Computed values

HfTi2Pd4As4 (Pm); r2SCAN; bulk modulus K: 138 GPa
SrLaAgAu (Amm2); r2SCAN; perceptual lightness L*: 76; redness (a*): 7; CIELAB b*: 3; metric chroma C*<sub>ab</sub>: 7
C10H18Cl4CuN4 (P-1); r²SCAN+rVV10; J<sub>s</sub>: 0.030 T
perovskite-type DyRh3B; r2SCAN; R(450 nm): 63 %; R(550 nm): 53 %; R(633 nm): 54 %; R(650 nm): 54 %